First-principles data

r2SCAN+rVV10 with HSE06 band edges gives the cubic CdS(110)/PbFCl-type LaSF(101) heterointerface, fit 4 an E$_v$(CdS) - E$_v$(LaSF) of 0.179 eV and an E$_c$(CdS) - E$_c$(LaSF) of -0.0642 eV.
r2SCAN+rVV10 with HSE06 band edges predicts that Fm-3m YP(100) on F-43m GaP(110) (remark: this method failed a lab check: a barrier's change between two metals on one substrate) has an n-type SBH of 1.05 eV and a p-type SBH of 1.16 eV.